Calculated properties

Compound & System & Method & Remark & Result \\
\hline
hydroxyl-terminated α-Al$_2$O$_3$(0001) at a bridging OH coverage of 15.3 nm⁻² & In atom (bonded to 3 C, and to O of the surface) of intact adsorbed InMe3, θ = 0.73 nm⁻² & HSE06 ΔSCF on r²SCAN+rVV10 geometries & not checked against measurements & In 3d5/2 core-level shift vs. In bonded to 3 C in gas-phase TMIn -2.04 eV \\
SiHMe3 adsorbed on Si(100)-(2×1), with one F on each dimer atom & coverage 0.85 per nm², reacted: split into SiC3H9F (with F from the surface, unbound) and H (on Si), 1 Si-H bond opened & r²SCAN+rVV10 & not checked against measurements; other products may be lower & reactive adsorption energy relative to the gas-phase molecule (negative = exothermic) -1.10 eV \\
unsupported (100) thin film of brookite-phase TiO$_2$ with 6 cation layers & indexed with a = 9.2 Å, b = 5.4 Å, c = 5.1 Å, slab cell relaxed in plane, per-area values normalized to the as-cut area, no adsorbates & LDA on r²SCAN+rVV10 geometries & not checked against measurements; these methods wrongly put other TiO2 phases below rutile & relative energy with respect to the bulk rutile phase (P42/mnm) 316.1 meV per cation; E$_{bulk}$(parent crystal) − E$_{bulk}$(rutile, P42/mnm) -31.7 meV per cation \\
free-standing (101) slab of polar orthorhombic (Pca21) ZrO$_2$ with 8 cation layers & c as polar axis, both surfaces NH-substituted (3 NH for 3 O per 37 Å² on each), P+ and P− faces as cut & r²SCAN+rVV10 & not checked against measurements & polymorph energy of the bulk from which the slab was cut, measured from the monoclinic (P21/c) bulk 34.8 meV per cation \\
InCp adsorbed on hydroxylated bixbyite In2O3(111), with 3.4 bridging OH per nm² & coverage 0.56 per nm², intact & r²SCAN+rVV10 & - & Q$_{Bader}$(adsorbate), net 0.06 e; vacuum-level change caused by the adsorbate -0.27 eV \\
the gas-phase dissociative ionization e⁻ + SnH(NH2)3 → SnH(NH2)2 + NH2⁺ + 2 e⁻ & - & B2GP-PLYP-D3(BJ)//ωB97X-D3(BJ) & not checked against measurements & thermochemical onset at 0 K 14.20 eV \\
oxidative attack of aqueous peroxyacetic acid on the Si–Ge bond of the Si(OSiH$_3$)$_3$-GeH$_3$ cluster used to model SiGe below its native oxide & reactants plus 3 explicit H2O, etchant conc. 1 M, multistep oxidative route & r²SCAN-D4/SMD//B3LYP-D4 & this method missed its lab check; the change with temperature is unreliable; ωB97M-V's barriers for Ge and SiGe are far above those from measured etch rates & per-bond log10 TST rate (rate in s⁻¹) for 1 M etchant at T = 80 °C 2.2 \\
amorphous In-Ga-Zn oxide (In:Ga:Zn = 1:2:1) & In atom (bonded to 5 O; 2.90 Å from the defect) at an O vacancy holding one H (charge -1; as H on metal; the missing O was bonded to 1 In and 2 Ga; nearest metals Ga at 1.9 Å, In at 2.5 Å, Ga at 2.7 Å, In at 3.0 Å and In at 3.6 Å) & LAK on r²SCAN geometries & such values missed their lab check, which had only other elements; a learned potential made the glass; metals trap two of the electrons, and in HSE06 such forms are almost never as stable as charge +1; includes a lasting rearrangement of the glass; the sign means little, as η is near 1 & C_Q(¹¹⁵In) -149 MHz \\
Na on Ta's site in amorphous Ta50N32O18 & mean over sites & PBEsol on r²SCAN geometries & not checked against measurements; a learned potential made the glass; other atoms move most in some hops; some hops don't start from their lowest state; sites were chosen for an easy hop of the host's atom & vacancy-mediated migration barrier into an adjacent Ta vacancy 0.31 eV; vacancy-assisted diffusion activation energy measured from the Ta self-diffusion value (difference of migration barriers, less the binding to the vacancy) -1.60 eV \\
amorphous In-Zn oxide (In:Zn = 1:3) & O atom (bonded to 3 Zn; 3.81 Å from the defect) at interstitial H (charge -1; as H on metal; nearest metals Zn at 1.7 Å, In at 1.9 Å, Zn at 2.6 Å, Zn at 2.8 Å and Zn at 3.2 Å) & LAK on r²SCAN geometries & such values missed their lab check; a learned potential made the glass; usually not the lowest form at this charge & C_Q (e²qQ/h) of ¹⁷O -2.39 MHz \\
gaseous VO(OH) & name: hydroxooxovanadium & binary-encounter-Bethe (BEB) theory on Hartree-Fock orbitals with an ωB97M-V threshold & not checked against measurements; Hartree-Fock's electronic state may differ from DFT's & electron collisional ionisation rate coefficient in a Maxwellian plasma with kT_e = 2 eV 2.1e-16 m³/s; electron collisional ionisation rate coefficient in a Maxwellian plasma with kT_e = 3 eV 1.5e-15 m³/s; electron collisional ionisation rate coefficient in a Maxwellian plasma with kT_e = 5 eV 9.3e-15 m³/s; electron collisional ionisation rate coefficient in a Maxwellian plasma with kT_e = 10 eV 4.7e-14 m³/s \\
free-standing (011) slab of polar orthorhombic (Pca21) HfO$_2$ with 8 cation layers & polar axis: c, cell area: 37 Å², adsorbed H$_2$O: 4 per face, H⁺ moved from positive to negative face: 1 & one-shot HSE06 on r²SCAN+rVV10 orbitals and geometries & not checked against measurements & surface energy σ (mean of both faces, relative to the crystal and free H2O at 0 K) -0.27 J/m²; E$_{form}$ from bulk monoclinic P21/c and free molecular H$_2$O at 0 K -6.0 meV per cation; polymorph energy of the bulk from which the slab was cut, measured from the monoclinic (P21/c) bulk 71.9 meV per cation \\